Simulation summary

Compound & Symmetry & Method & Proportion of the positive part of the thermal expansion coefficient α at 300 K cancelled by phonons with Grüneisen parameter γ < 0, from the r2SCAN functional [%] \\
\hline
Rh$_4$InAs$_3$ & Imm2 & r2SCAN & 0.00 \\